Simulation summary

[r2SCAN meta-GGA] Cs2AgAs in Cmcm, +4.5% biaxial strain in the (001) plane: E_strain = 13.00 meV/atom, mean in-plane stress (negative in compression) = 1.139 GPa
[r2SCAN meta-GGA] ordered Ta0.5Nb0.5Bi in Pmm2, -1% (010) biaxial strain: E_strain = 1.447 meV/atom, mean in-plane stress (negative in compression) = -1.044 GPa